Simulation summary

LAK on r2SCAN geometries run on a-InGaZnO4 model prepared by cooling at 3 K/ps, Zn atom (bonded to 4 O at 1.85 to 2.08 Å), defect-free, melt-quenched sample 7 (remark: such values missed their lab check; a learned potential made the glass) finished: ⁶⁷Zn quadrupole coupling C_Q (eQV_zz/h) = -30.8 MHz